First-principles data

Compound & Space group & Case & Method & Remark & Result \\
\hline
monoclinic PdV₅ (100) & #12 & 13.3 Å film & PBEsol & - & density of states within about 0.2 eV of the Fermi energy 1.058 states/eV per atom \\
rhombohedral Au₂Sn₃ (101̄1) & #167 & 5.9 Å film & HSEsol+SOC & - & density of states within about 0.2 eV of the Fermi energy 0.389 states/eV per atom \\
tetragonal MoNTi (110) & #109 & 4.4 Å film & LDA & - & density of states within about 0.2 eV of the Fermi energy 0.992 states/eV per atom \\
YScRhPt & P4mm & (110) surface, 7.0 Å film & HSE06 & doubtful & density of states within about 0.2 eV of the Fermi energy 0.542 states/eV per atom \\
tetragonal PdRh₂Ru (110) & #123 & 7.6 Å film & r²SCAN+SOC & - & density of states within about 0.2 eV of the Fermi energy 1.274 states/eV per atom \\
tetragonal Ag₂SnY₂ (100) & #127 & 7.6 Å film & PBEsol & doubtful & density of states within about 0.2 eV of the Fermi energy 0.825 states/eV per atom \\
FeMn₄Ni₄Pt & - & film, in (110) orientation,, about 9 Å thick (on the ordered crystal's own axes), with Pd for the outermost Mn & r2SCAN & - & density of states within about 0.2 eV of the Fermi energy 0.436 states/eV per atom; maximum atom-resolved spin moment 4.002 μ_B \\
Pd₅Sn & - & film, in (110) orientation,, about 9 Å thick ({111} on the underlying cubic axes), with Ni for the outermost Pd & HSEsol & - & density of states within about 0.2 eV of the Fermi energy 0.322 states/eV per atom; DOS spin polarization near EF -5.85 %; maximum atom-resolved spin moment 1.033 μ_B \\